DFT results

Q: What does r2SCAN meta-GGA give for tetragonal W2GaSi3 in P4mm?
A: The phonon resistivity ρph perpendicular to c at T = 300 K is 17.20 μΩ·cm, the phonon-limited resistivity along the c axis at 300 K is 52.99 μΩ·cm, the λ is 0.256 and the electronic mean free path at T = 300 K is 8.690 nm.

Q: What does r2SCAN meta-GGA give for tetragonal RhNi in P4/mmm?
A: The phonon resistivity ρph perpendicular to c at T = 300 K is 6.896 μΩ·cm, the phonon-limited resistivity along the c axis at 300 K is 7.460 μΩ·cm, the λ is 0.330 and the electronic mean free path at T = 300 K is 6.751 nm.
As measured, Ni0.5Rh0.5 (alloy, Fm-3m) has a resistivity of 40.9 μΩ cm.

Q: What does GGA-PBEsol give for tetragonal Y2LiSi2 in P4/mbm?
A: The phonon resistivity ρph perpendicular to c at T = 300 K is 38.39 μΩ·cm, the phonon-limited resistivity along the c axis at 300 K is 102.4 μΩ·cm, the λ is 0.407 and the electronic mean free path at T = 300 K is 4.356 nm.

Task: estimate the r2SCAN meta-GGA result for tetragonal MoRu2Co in P4/mmm.
Answer: phonon resistivity ρph perpendicular to c at T = 300 K 12.69 μΩ·cm, phonon-limited resistivity along the c axis at 300 K 15.04 μΩ·cm, λ 0.477 and electronic mean free path at T = 300 K 6.958 nm

Q: What does GGA-PBEsol give for hexagonal YHfPt4Si2 in P-6m2 (with the lattice vectors of YHfPt4Ga2)?
A: The phonon resistivity ρph perpendicular to c at T = 300 K is 9.491 μΩ·cm, the phonon-limited resistivity along the c axis at 300 K is 123.4 μΩ·cm, the λ is 0.179 and the electronic mean free path at T = 300 K is 20.25 nm.

Task: estimate the r2SCAN meta-GGA result for Zr3Ti3Sn2Si in P-62m (remark: doubtful).
Answer: phonon resistivity ρph perpendicular to c at T = 300 K 107.1 μΩ·cm, phonon-limited resistivity along the c axis at 300 K 37.25 μΩ·cm, λ 0.228 and electronic mean free path at T = 300 K 5.326 nm

Q: What does r2SCAN meta-GGA give for HfZrSiP in R3m (on the lattice of HfZrAsP) (remark: doubtful)?
A: The phonon resistivity ρph perpendicular to c at T = 300 K is 118.3 μΩ·cm, the phonon-limited resistivity along the c axis at 300 K is 171.5 μΩ·cm, the λ is 1.090 and the electronic mean free path at T = 300 K is 1.457 nm.

Task: estimate the r2SCAN meta-GGA result for tetragonal LaZrAs in P4/nmm.
Answer: phonon resistivity ρph perpendicular to c at T = 300 K 43.20 μΩ·cm, phonon-limited resistivity along the c axis at 300 K 94.92 μΩ·cm, λ 0.279 and electronic mean free path at T = 300 K 5.677 nm

Q: What does r2SCAN meta-GGA give for rhombohedral HfTaC2 in R-3m?
A: The phonon resistivity ρph perpendicular to c at T = 300 K is 17.35 μΩ·cm, the phonon-limited resistivity along the c axis at 300 K is 15.65 μΩ·cm, the λ is 0.587 and the electronic mean free path at T = 300 K is 6.263 nm.

Q: What does r2SCAN meta-GGA give for Ba2Zn2SiAl in P-6m2 (on the lattice of Ba2Zn2SiSn)?
A: The phonon resistivity ρph perpendicular to c at T = 300 K is 44.91 μΩ·cm, the phonon-limited resistivity along the c axis at 300 K is 1589 μΩ·cm, the λ is 0.437 and the electronic mean free path at T = 300 K is 3.911 nm.

Task: estimate the r2SCAN meta-GGA result for NbPdGe in P63mc (remark: doubtful).
Answer: phonon resistivity ρph perpendicular to c at T = 300 K 238.0 μΩ·cm, phonon-limited resistivity along the c axis at 300 K 98.78 μΩ·cm, λ 1.051 and electronic mean free path at T = 300 K 1.327 nm

Q: What does r2SCAN meta-GGA give for tetragonal TiTaN in P4/nmm?
A: The phonon resistivity ρph perpendicular to c at T = 300 K is 27.09 μΩ·cm, the phonon-limited resistivity along the c axis at 300 K is 59.00 μΩ·cm, the λ is 0.396 and the electronic mean free path at T = 300 K is 5.330 nm.

Task: estimate the r2SCAN meta-GGA result for hexagonal NbS in P-6m2.
Answer: phonon resistivity ρph perpendicular to c at T = 300 K 23.60 μΩ·cm, phonon-limited resistivity along the c axis at 300 K 13.05 μΩ·cm, λ 0.604 and electronic mean free path at T = 300 K 4.601 nm

Q: What does r2SCAN meta-GGA give for tetragonal Ti2CuB2 in P4/mbm?
A: The phonon resistivity ρph perpendicular to c at T = 300 K is 36.55 μΩ·cm, the phonon-limited resistivity along the c axis at 300 K is 77.53 μΩ·cm, the λ is 0.579 and the electronic mean free path at T = 300 K is 3.910 nm.

Q: What does r2SCAN meta-GGA give for hexagonal Ti4AuC2S in P-6m2 (with the lattice vectors of V4AuC2S)?
A: The phonon resistivity ρph perpendicular to c at T = 300 K is 55.10 μΩ·cm, the phonon-limited resistivity along the c axis at 300 K is 64.46 μΩ·cm, the λ is 1.017 and the electronic mean free path at T = 300 K is 3.195 nm.

Task: estimate the r2SCAN meta-GGA result for tetragonal CaHf2Ir2 in I4/mmm (with the lattice vectors of CaNb2Ir2).
Answer: phonon resistivity ρph perpendicular to c at T = 300 K 40.15 μΩ·cm, phonon-limited resistivity along the c axis at 300 K 24.14 μΩ·cm, λ 0.440 and electronic mean free path at T = 300 K 5.148 nm

Task: estimate the r2SCAN meta-GGA result for hexagonal YSc3 in P6_3/mmc (remark: doubtful).
Answer: phonon resistivity ρph perpendicular to c at T = 300 K 143.2 μΩ·cm, phonon-limited resistivity along the c axis at 300 K 39.34 μΩ·cm, λ 0.694 and electronic mean free path at T = 300 K 1.476 nm

Q: What does r2SCAN meta-GGA give for trigonal HfTi2ZrN4 in P3m1 (with the lattice vectors of HfTi2MoN4)?
A: The phonon resistivity ρph perpendicular to c at T = 300 K is 37.62 μΩ·cm, the phonon-limited resistivity along the c axis at 300 K is 12.87 μΩ·cm, the λ is 0.467 and the electronic mean free path at T = 300 K is 6.049 nm.

Task: estimate the r2SCAN meta-GGA result for tetragonal LaRhGa6 in P4/mmm.
Answer: phonon resistivity ρph perpendicular to c at T = 300 K 18.66 μΩ·cm, phonon-limited resistivity along the c axis at 300 K 32.28 μΩ·cm, λ 0.469 and electronic mean free path at T = 300 K 7.782 nm

Q: What does GGA-PBEsol give for φ-AgIn2?
A: The phonon resistivity ρph perpendicular to c at T = 300 K is 9.690 μΩ·cm, the phonon-limited resistivity along the c axis at 300 K is 11.38 μΩ·cm, the λ is 0.611 and the electronic mean free path at T = 300 K is 9.989 nm.

Task: estimate the GGA-PBEsol result for tetragonal La2PSe in P4/mmm (with the lattice vectors of La2AsSe).
Answer: phonon resistivity ρph perpendicular to c at T = 300 K 19.80 μΩ·cm, phonon-limited resistivity along the c axis at 300 K 19.92 μΩ·cm, λ 0.245 and electronic mean free path at T = 300 K 10.27 nm

Task: estimate the GGA-PBEsol result for AlZr in P4/nmm.
Answer: phonon resistivity ρph perpendicular to c at T = 300 K 26.88 μΩ·cm, phonon-limited resistivity along the c axis at 300 K 76.15 μΩ·cm, λ 0.783 and electronic mean free path at T = 300 K 3.333 nm
When AlZr (Cmcm) is measured, the resistivity is 105 μΩ cm (293 K).

Task: estimate the r2SCAN meta-GGA result for ZrTi2MoGe2 in P4mm.
Answer: phonon resistivity ρph perpendicular to c at T = 300 K 21.50 μΩ·cm, phonon-limited resistivity along the c axis at 300 K 62.01 μΩ·cm, λ 0.329 and electronic mean free path at T = 300 K 5.260 nm

Task: estimate the r2SCAN meta-GGA result for rhombohedral WNb in R3.
Answer: phonon resistivity ρph perpendicular to c at T = 300 K 73.72 μΩ·cm, phonon-limited resistivity along the c axis at 300 K 72.30 μΩ·cm, λ 0.701 and electronic mean free path at T = 300 K 2.524 nm

Task: estimate the r2SCAN meta-GGA result for rhombohedral Ta2V3Ge in R-3m.
Answer: phonon resistivity ρph perpendicular to c at T = 300 K 78.06 μΩ·cm, phonon-limited resistivity along the c axis at 300 K 64.03 μΩ·cm, λ 0.666 and electronic mean free path at T = 300 K 2.096 nm

Q: What does r2SCAN meta-GGA give for tetragonal TiHfCu2Ge4 in P4mm (with the lattice vectors of TiTaCu2Ge4)?
A: The phonon resistivity ρph perpendicular to c at T = 300 K is 21.15 μΩ·cm, the phonon-limited resistivity along the c axis at 300 K is 37.33 μΩ·cm, the λ is 0.428 and the electronic mean free path at T = 300 K is 6.458 nm.

Task: estimate the r2SCAN meta-GGA result for Mg2PtPd in I4/mmm.
Answer: phonon resistivity ρph perpendicular to c at T = 300 K 3.545 μΩ·cm, phonon-limited resistivity along the c axis at 300 K 2.553 μΩ·cm, λ 0.135 and electronic mean free path at T = 300 K 43.27 nm

Q: What does r2SCAN meta-GGA give for tetragonal Sc2HfCu in P4/mmm?
A: The phonon resistivity ρph perpendicular to c at T = 300 K is 42.16 μΩ·cm, the phonon-limited resistivity along the c axis at 300 K is 75.76 μΩ·cm, the λ is 0.605 and the electronic mean free path at T = 300 K is 2.671 nm.

Q: What does r2SCAN meta-GGA give for rhombohedral Ta2NbMoC3 in R3m?
A: The phonon resistivity ρph perpendicular to c at T = 300 K is 59.70 μΩ·cm, the phonon-limited resistivity along the c axis at 300 K is 91.49 μΩ·cm, the λ is 0.645 and the electronic mean free path at T = 300 K is 2.584 nm.

Task: estimate the GGA-PBEsol result for hexagonal TiAlB4 in P6/mmm (superlattice period 1 + 1).
Answer: phonon resistivity ρph perpendicular to c at T = 300 K 11.25 μΩ·cm, phonon-limited resistivity along the c axis at 300 K 10.01 μΩ·cm, λ 0.335 and electronic mean free path at T = 300 K 11.26 nm

Task: estimate the r2SCAN meta-GGA result for tetragonal BaMg6Al2 in P4/mmm.
Answer: phonon resistivity ρph perpendicular to c at T = 300 K 12.93 μΩ·cm, phonon-limited resistivity along the c axis at 300 K 12.97 μΩ·cm, λ 0.288 and electronic mean free path at T = 300 K 14.30 nm

Task: estimate the r2SCAN meta-GGA result for tetragonal Zr4TiZn in P4/mmm (remark: doubtful).
Answer: phonon resistivity ρph perpendicular to c at T = 300 K 79.43 μΩ·cm, phonon-limited resistivity along the c axis at 300 K 184.3 μΩ·cm, λ 2.080 and electronic mean free path at T = 300 K 1.441 nm